Simulation summary

free-standing Hf$_{0.5}$Zr$_{0.5}$O$_2$ slab (parent phase: polar orthorhombic Pca21, orientation: (011), cation layers: 8), polar axis c, Hf and Zr in alternate planes, at +3% biaxial strain, bare, faces named by its polarization as cut by r²SCAN+rVV10 (remark: not checked against measurements; the film left that phase as it relaxed, and what it became depends on the search) → mean bond length of O bound to 3 cations (at the polarization's negative face) 2.18 Å, mean Bader charge of O bound to 3 cations (at the polarization's negative face) -1.32 e
vacuum-separated HfO$_2$ (100) slab containing 8 cation planes and constructed from the tetragonal structure (space group P42/nmc), orientation given for a 3.6 × 3.6 × 5.2 Å bulk cell, each surface carrying 3 adsorbed H$_2$O per 37 Å² by r²SCAN+rVV10 (remark: not checked against measurements; it may have no barrier to the lower form; only metastable) → mean bond length of O bound to 3 cations (at the surface) 2.10 Å, mean Bader charge of O bound to 3 cations (at the surface) -1.32 e, mean bond length of OH bound to 1 cation (at the surface) 2.05 Å, mean Bader charge of OH bound to 1 cation (at the surface) -0.69 e, mean bond length of OH bound to 2 cations (at the surface) 2.21 Å, mean Bader charge of OH bound to 2 cations (at the surface) -0.70 e
free-standing ZrO$_2$ slab (parent phase: cubic Fm-3m, orientation: (110), cation layers: 8), surface loading of 2 H$_2$O for every 36 Å² of each face by r²SCAN+rVV10 (remark: not checked against measurements; the film left that phase as it relaxed, and what it became depends on the search) → mean bond length of O bound to 3 cations (at the surface) 2.10 Å, mean Bader charge of O bound to 3 cations (at the surface) -1.31 e, mean bond length of OH bound to 1 cation (at the surface) 2.09 Å, mean Bader charge of OH bound to 1 cation (at the surface) -0.71 e, mean bond length of OH bound to 2 cations (at the surface) 2.28 Å, mean Bader charge of OH bound to 2 cations (at the surface) -0.72 e